Computed values

We ran DFT (PBEsol) on NbTaLiNaTe4 (C2/m, #12) (remark: doubtful) and found that its CBM effective mass is 0.45 m0.

When Rh substituting for Ge in A15 V3Ge (Pm-3n) (1 in 8) is calculated with optPBE-vdW (remark: doubtful: it includes the strain energy of another functional's geometry), the substitution energy is -0.13 eV.

When yttrium iron telluride (Y6FeTe2) (P-62m, #189) is calculated with hybrid DFT (HSE06), the D(E) averaged from about 0.4 eV below to about 0.4 eV above EF is 0.637 states/eV per atom, the spin polarization near the Fermi level is 13.17 % and the largest atomic spin magnetic moment is 2.949 μB.

When a Zn substitutional on Al (ZnAl) in NbRu3Al2 intermetallic (P4/mmm, #123) (substituted fraction x = 1/8) is calculated with r2SCAN+D3(BJ) (remark: doubtful), the substitution energy is 1.57 eV.

We ran hybrid DFT (HSE06) on niobium tin sulfide (Nb3SnS6) (P6322, #182) and found that its D(E) averaged from about 0.4 eV below to about 0.4 eV above EF is 0.255 states/eV per atom.

When a neutral Mo interstitial in MoPO4 (Cmcm) (48-atom cell, from the pure elements) is calculated with GAM (remark: not the ground state; doubtful: it includes the strain energy of another functional's geometry), the defect formation energy is 6.09 eV.

We ran hybrid DFT (HSE06) on a (110)-oriented surface of Rh4Co intermetallic (I4/m, #87) (film 4.2 angstroms in thickness) and found that its calculated band-gap energy is 0.00 eV.

We ran r2SCAN+rVV10 on LaCu2Ga3 intermetallic (P6/mmm, #191) and found that its D(E) averaged from about 0.4 eV below to about 0.4 eV above EF is 0.304 states/eV per atom.